{"formula": "interstitial O at the coincidence interface of IrAl(110) with O-terminated α-quartz SiO2(0001)", "case": "energetically preferred site, 1.27 nm² of interface per solute atom, 10:6 surface cells matched at 0°, mismatch strain of 1.4% and -0.6% taken up by SiO2", "xc": "r²SCAN", "remark": "an idealized interface, with no sites tried inside the SiO2; the partner has distorted; the host has moments that may be an artifact", "nearest Al neighbour distance from the O solute [Å]": 1.79, "net atomic charge of the O solute (Bader) [e]": -1.75, "Voronoi volume V_V of solute O [Å^3]": 12.8}
{"formula": "a-InGaZnO (In:Ga:Zn = 5:1:3)", "case": "O atom (bonded to 3 In and 1 Zn; 3.72 Å from the defect) at interstitial H (charge -1; as a hydroxyl; nearest metals Zn at 2.4 Å, Zn at 2.5 Å, In at 2.7 Å, In at 3.0 Å and Zn at 3.1 Å)", "xc": "HSE06 on r²SCAN geometries", "remark": "such values missed their lab check; a learned potential made the glass; it may ionize in a larger cell; metals trap two of the electrons, and in HSE06 such forms are almost never as stable as charge +1", "¹⁷O C_Q [MHz]": 1.74}
{"formula": "reactant complex (RC) of the protolysis MoClF3(g) + HF(g) → MoF4(g) + HCl(g)", "case": "multiplicity = 3", "xc": "PBE0-D3(BJ)//ωB97X-D3(BJ)", "remark": "not checked against measurements", "enthalpy relative to the separated reactants at 298 K [kJ/mol]": -30.5}
{"formula": "a-InGaZnO (In:Ga:Zn = 5:1:6)", "case": "O atom (bonded to 4 In; 3.16 Å from the defect) at an O vacancy with one H 2.7 Å away (charge -1; as H on metal; the missing O was bonded to 1 In, 1 Ga and 1 Zn; the metals nearest to the vacant site are Ga at 1.6 Å, Zn at 1.7 Å, In at 2.3 Å, Zn at 3.2 Å and Zn at 3.7 Å)", "xc": "LAK on r²SCAN geometries", "remark": "such values missed their lab check; a learned potential made the glass; it may ionize in a larger cell; metals trap two of the electrons, and in HSE06 such forms are almost never as stable as charge +1", "¹⁷O C_Q [MHz]": 3.38}
{"formula": "gaseous Rh(CH3S)Cl2", "xc": "PBE0-D3(BJ)//ωB97X-D3(BJ)", "remark": "the singlet is spin-contaminated, so the true gap may be twice this", "ΔE_ST (singlet minus triplet) [kJ/mol]": 17.3}
{"formula": "interstitial O at the Σ3 (111)[1-10] symmetric tilt grain boundary in diamond-cubic Si", "case": "q = 0, areal solute density of 1 per 1.16 nm²", "xc": "HSE06", "remark": "not checked against measurements", "segregation energy at the most stable site, relative to an interstitial site in bulk Si (negative = favorable segregation) [eV]": -0.03}
{"formula": "clean InN(11-20)", "case": "reaction H2O(g) → OH* + H* (dissociative adsorption; OH goes to the In atom and H to the N atom) at two bonded surface atoms (bare In and bare N), 1.40 nm² cell", "xc": "transition-state theory on ωB97M-V//r²SCAN+rVV10", "remark": "r2SCAN+rVV10 missed its lab check on barriers; a higher saddle may lie on the way", "log₁₀ of the rate of crossing the barrier from the gas, per free site, in s⁻¹, at p = 1 Torr and T = 700 °C": 4.8, "log10(k/s⁻¹) from the adsorbed state at 400 °C": 6.6, "log10(k/s⁻¹) from the adsorbed state at 550 °C": 7.9, "log10(k/s⁻¹) from the adsorbed state at 700 °C": 8.7}
{"formula": "ordered In0.5Ga0.5As", "case": "knocked-on gallium atom, ZB with CuAu ordering, 4 As nearest neighbours, 144-atom cell, 0 K, PKA direction [0.32 -1 -0.62], 23° off the nearest-neighbour bond, straight-line miss distance 1.0 Å at the As atom 2.3 Å ahead, single run at 24.8 eV", "xc": "r²SCAN molecular dynamics", "recoil atom displacement after 5.4 fs [Å]": 0.44, "recoil atom displacement after 8.21 fs [Å]": 0.67, "recoil atom displacement after 12.76 fs [Å]": 1.00, "recoil atom displacement after 18.35 fs [Å]": 1.31, "recoil atom displacement after 27.12 fs [Å]": 1.67, "recoil atom displacement after 40 fs [Å]": 2.18}
{"formula": "a-InGaZnO (In:Ga:Zn = 1:3:6)", "case": "Ga atom (bonded to 4 O at 1.83 to 1.87 Å) (the lower in coupling of 2 such), pristine, quenched model 7", "xc": "LAK on r²SCAN geometries", "remark": "such values missed their lab check; a learned potential made the glass", "⁷¹Ga QCC (C_Q) [MHz]": -7.2}
{"formula": "hydroxylated (001)-oriented monoclinic ZrO2 surface with 7.5 × 10¹⁴ bridging OH/cm²", "case": "band of the O-H stretch of OH bonded to two Zr (one mode per cell) at the reacting site after the step O-H* + MoO2Cl2 → O-MoO2Cl* + HCl, computational cell 1.1 nm² in area", "xc": "rev-vdW-DF2", "remark": "such values missed their lab check in r2SCAN+rVV10; the product may have lower forms", "ν̃_harm [cm-1]": 3703}
{"formula": "unsupported 10-cation-layer (111) slab cleaved from ferroelectric o-HfO2 (Pca21)", "case": "polar axis: c, adsorbates: none", "xc": "r²SCAN+rVV10", "remark": "this method missed its lab check", "cation interlayer relaxation Δd_1,2 vs. bulk (counted from the P+ surface) [%]": 0.2, "cation interlayer relaxation Δd_2,3 vs. bulk (counted from the P+ surface) [%]": 0.6, "cation interlayer relaxation Δd_3,4 vs. bulk (counted from the P+ surface) [%]": 0.7, "cation interlayer relaxation Δd_4,5 vs. bulk (counted from the P+ surface) [%]": 0.7, "cation interlayer relaxation Δd_5,6 vs. bulk (counted from the P+ surface) [%]": 0.7, "cation interlayer relaxation Δd_6,7 vs. bulk (counted from the P+ surface) [%]": 0.7}
{"formula": "Ni at the coincidence interface of Mo(110) with Si-terminated 3C-SiC(111)", "case": "most stable interstitial site, one solute atom per 0.84 nm², matched at 6:5 surface cells, rotated by 19.5°, SiC strained by 2.3% and 0.2%", "xc": "r²SCAN", "remark": "not checked against measurements; an idealized interface, with no sites tried inside the SiC", "solute binding energy relative to a substitutional site in bulk Mo, negative if bound [eV]": -0.59}
{"formula": "rhombohedral lanthanum aluminate", "case": "substitutional copper on the aluminum site, spin state with total moment 2 μB for defect charge 0 and 1 μB for defect charge -1", "xc": "HISS", "total mass-weighted distortion ΔQ (0/-1) [amu^½ Å]": 2.06, "maximum displacement of any atom between the q = 0 and q = -1 geometries [Å]": 0.12}
{"formula": "monoclinic gallium oxide", "case": "substitutional lithium on the gallium site adjacent to substitutional titanium on the gallium site, charge 0, spin 1/2, on the Ga site with 4 O at a mean 1.84 Å and the Ga site with 6 O at a mean 2.00 Å, about C1 symmetry, nucleus: Ga with 4 O at 1.83 to 1.86 Å, 3.31 Å from the atom with the most spin", "xc": "HSE06", "remark": "the isotropic part lacks core polarization", "⁶⁹Ga principal hyperfine coupling constant (smallest in magnitude) [MHz]": -14.4, "middle principal value of A(⁶⁹Ga) by magnitude [MHz]": -15.8, "principal value of A(⁶⁹Ga) with the greatest magnitude [MHz]": -16.1}
{"formula": "germanium vacancy close to the Ge(001)/HfO2 interface", "case": "at a depth of 3.2 Å in the Ge from interface 1, between its upper (001) surface and HfO2, site bound to 4 Ge", "xc": "r²SCAN", "remark": "one site in one model; includes a wider rearrangement of the stack; not converged with the cell's size; an unsure charge correction; the same calculation in HSE06 missed its lab check", "effective electron correlation energy, U_eff, of the defect in charge state 0 [eV]": -0.53}
{"formula": "amorphous In-Ga-Zn oxide (In:Ga:Zn = 1:1:2)", "case": "Zn atom (bonded to 4 O; 3.55 Å from the defect) at an O vacancy with one H 4.3 Å away (charge -1; as H on metal; the missing O was bonded to 2 In and 2 Zn; the metals nearest to the vacant site are In at 1.7 Å, Zn at 1.9 Å, Zn at 2.0 Å, Zn at 2.6 Å and Zn at 3.3 Å)", "xc": "r²SCAN", "remark": "such values missed their lab check; a learned potential made the glass; it may ionize in a larger cell; metals trap two of the electrons, and in HSE06 such forms are almost never as stable as charge +1; includes a lasting rearrangement of the glass", "⁶⁷Zn C_Q [MHz]": 12.5, "asymmetry η_Q of the quadrupole coupling tensor": 0.46}
{"formula": "a-InGaZnO (In:Ga:Zn = 1:3:2)", "case": "Zn atom (bonded to 4 O; 3.00 Å from the defect) at interstitial H (charge -1; as a hydroxyl; nearest metals Ga at 2.3 Å, Zn at 2.5 Å, Zn at 3.0 Å, In at 3.2 Å and Zn at 3.4 Å)", "xc": "HSE06 on r²SCAN geometries", "remark": "such values missed their lab check; a learned potential made the glass; metals trap two of the electrons, and in HSE06 such forms are almost never as stable as charge +1", "⁶⁷Zn C_Q [MHz]": 21.5}
{"formula": "amorphous In-Zn-O with In:Zn = 1:3", "case": "H atom (of a hydroxyl; nearest O at 0.986 and 1.91 Å; its O has Zn at 2.09 Å (which has 4 O), In at 2.19 Å (6 O), In at 2.34 Å (6 O)) at interstitial H (charge +1; as a hydroxyl; nearest metals Zn at 2.4 Å, Zn at 2.4 Å, Zn at 2.6 Å, In at 2.6 Å and In at 2.9 Å)", "xc": "r²SCAN", "remark": "such values missed their lab check, which had only other elements; a learned potential made the glass", "nuclear quadrupole coupling constant C_Q of ²H [MHz]": 0.236, "asymmetry η_Q of the quadrupole coupling tensor": 0.04}
{"formula": "one carbon atom on suspended defect-free monolayer 1H-MoS2", "case": "position: landing site", "xc": "RPBE-D3(0) on r²SCAN+rVV10 geometries", "magnetic moment from the integrated net spin density [μB]": 2}
{"formula": "substitutional Mn on the Al sublattice at the Al3Sc(111)/bilayer graphene coincidence interface", "case": "0.87 nm² per solute atom, 3:16 coincidence of surface unit cells, 30° in-plane rotation, strain in graphene of 1.8% and 1.8%", "xc": "RPBE+D4", "remark": "not checked against measurements; an idealized interface, with no sites tried inside the graphene", "E_seg,min (from a substitutional site in bulk Al3Sc, negative if bound) [eV]": 0.28}
{"formula": "4H-silicon carbide", "case": "substitutional sulfur on the carbon site adjacent to a nitrogen interstitial defect, C_h site, net magnetic moment 1 μB at q = 0 and 0 μB at q = -1, not the lowest-energy form but a metastable one at q = 0", "xc": "HSE06", "remark": "one charge is never the lowest (negative U)", "(0/-) level relative to the valence band maximum [eV]": 1.50, "(0/-) level's depth below the conduction band minimum [eV]": 1.64}
{"formula": "regular Si atom (as a self-trapping site) near the interface of SiO2 on Si3N4", "case": "site with 1 N and 3 O neighbors in amorphous SiO2, 0.8 Å away from interface 2", "xc": "HSE06", "remark": "one site in one model; one charge is only metastable; this method missed its lab check", "ε_vert(-1→0) − E_VBM(a-Si3N4) [eV]": 2.09, "Franck-Condon relaxation energy in charge state 0 after the vertical transition from -1 [eV]": 2.57, "mass-weighted distortion ΔQ (0/-1) [amu^½ Å]": 5.2}
{"formula": "rock-salt MgO with 6 Be for Mg in 16 formula units", "case": "one quasi-random cell, stress-free, space group P1", "xc": "r²SCAN+rVV10", "remark": "not checked against measurements; the rock-salt cell is probably only metastable; the rock-salt cell is far from its ideal form", "maximum displacement d_max of O from its ideal site [Å]": 1.06}
{"formula": "rearranged form of amorphous InGaZnO4 with OH", "case": "recoil ejection of OH from the surface, kick along the outward normal to the group OH as a whole, which has 2 O-Zn bonds to the surface and whose O lies 0.61 Å below the highest atom, 1.16 nm² cell at 0 K, one trajectory after a recoil of 5.342 eV", "xc": "r²SCAN molecular dynamics", "remark": "a learned potential made the glass", "upward displacement of the OH after 7.12 fs [Å]": 0.54, "upward displacement of the OH after 15.27 fs [Å]": 1.06, "upward displacement of the OH after 24.27 fs [Å]": 1.52, "upward displacement of the OH after 37.77 fs [Å]": 2.05, "upward displacement of the OH after 52.77 fs [Å]": 2.52, "upward displacement of the OH after 72.27 fs [Å]": 3.03}
{"formula": "bare Ru(0001)", "case": "band of the rock of CH3 bonded to C (mixed with the twist of CH2 bonded to C and Zn; the highest in wavenumber of 4 such; one mode per cell) at the reacting site before the step ZnEt* → Zn* + Et* (earlier: ZnEt2 dissociates at its bond to Et), 1.0 nm² cell", "xc": "rev-vdW-DF2", "remark": "such values missed their lab check in r2SCAN+rVV10", "ν̃_harm [cm-1]": 1200}
{"formula": "amorphous Ga-Zn-O with Ga:Zn = 5:1", "case": "Zn atom (bonded to 4 O; 3.57 Å from the defect) at an O vacancy holding two H (charge +2; as one H on metal and a hydroxyl; the missing O was bonded to 3 Ga; nearest metals Ga at 1.8 Å, Ga at 2.0 Å, Ga at 2.2 Å, Ga at 3.1 Å and Zn at 3.6 Å)", "xc": "r²SCAN", "remark": "not checked against measurements; a learned potential made the glass; without the cell's charged background, about 0.2 eV higher per unit of positive charge; with the core hole its sign may differ", "Zn 1s BE shift (initial state only) vs. mean Zn BE of the defect-free film [eV]": 0.36, "defect-induced initial-state shift in the Zn 1s binding energy of the same atom [eV]": -0.04}
{"formula": "the reactant complex of the gas-phase ligand exchange MoO2(acac)2 + SiH2I2 → MoO2(acac)I + SiH2IOC(CH3)(CHC(CH3)(O))", "case": "singlet; acac: acetylacetonate", "xc": "ωB97X-D3(BJ)", "d(Si–O) for the bond formed by the reaction [Å]": 3.59, "Si-O Mayer bond order (bond formed by the reaction)": 0.00}
{"formula": "interstitial oxygen near the interface between amorphous Al2O3 and the underlying amorphous InGaZn4O7", "case": "6.7 Å from interface 1 on the amorphous InGaZn4O7 side, 2 O neighbours at q = +2, 1 Ga, 1 In and 2 Zn neighbours at q = -2", "xc": "TASK", "remark": "one site in one model; shallow levels aren't counted", "stable charge state at the a-InGaZn4O7 VBM [e]": 1, "q at E_F = E_CBM of amorphous InGaZn4O7 [e]": -2}
{"formula": "diamond(111), with one H on each top C atom", "case": "surface C atom (bonded to 3 C, and to Hf of the adsorbate; 0.1 Å above the adsorbate-free surface's top heavy atom) beside the adsorbed product of the step C-H* + HfCl4 → C-HfCl3* + HCl, adsorbed at an areal density of 1.14/nm²", "xc": "PBEsol ΔSCF on r²SCAN+rVV10 geometries", "remark": "its lab check passed, but had no case like this; the product may have lower forms", "C 1s core-level binding energy (CLBE, from the surface's pre-adsorption vacuum level, aligned to one measured peak) [eV]": 287.61, "E_B(C 1s) − E_B(substrate C 1s) [eV]": -0.77}
{"formula": "heavily As-doped γ-InSe (R3m), [As] = 1.1×10²¹ cm⁻³ (6.25% of Se sites)", "case": "bulk, neutral dopants in a periodic supercell, site with 3 In neighbors below the layer midplane (along z), pristine r2SCAN+rVV10 lattice constants, 3m site symmetry, SOC neglected", "xc": "r²SCAN on r²SCAN+rVV10 geometries", "remark": "not checked against measurements; another form is close in energy, and other methods may prefer it; the mass is rough, as the band is strongly mixed", "carrier group velocity at the Fermi surface divided by that of the pristine host band, corrected for the array's zone folding": 0.95}
{"formula": "reaction Mo(N(CH3)2)4* → Mo(N(CH3)2)3* + N(CH3)2* on Si-terminated tetragonal MoSi2(112) precovered with 1.2 N(CH3)2 per nm²", "case": "slab area 1.65 × 10⁻¹⁴ cm² per cell", "xc": "r²SCAN+rVV10//rev-vdW-DF2", "remark": "the same calculation in rev-vdW-DF2 missed its lab check on clean surfaces' barriers; the saddle has no imaginary mode on a rigid slab; the barrier may be too low, as DFT didn't follow the whole path; the top lies below the separated reactants or products", "intrinsic activation energy of the surface step, from the adsorbed reactant [eV]": -0.04, "reverse reaction barrier with respect to separately adsorbed products [eV]": 2.51, "energy of the activated complex relative to the reactant in the gas phase [eV]": -3.49}
{"formula": "amorphous In-Ga-Zn oxide (In:Ga:Zn = 2:1:3)", "case": "Zn atom (bonded to 4 O; 3.25 Å from the defect) at an O vacancy holding two H (charge 0; as two H on metals; the missing O was bonded to 2 In and 2 Zn; nearest metals In at 2.2 Å, In at 2.2 Å, Zn at 2.4 Å, Zn at 3.1 Å and Zn at 3.1 Å)", "xc": "r²SCAN", "remark": "not checked against measurements; a learned potential made the glass; with the core hole its sign may differ", "Zn 1s BE shift (initial state only) vs. mean Zn BE of the defect-free film [eV]": 0.14, "defect-induced initial-state shift in the Zn 1s binding energy of the same atom [eV]": -0.08}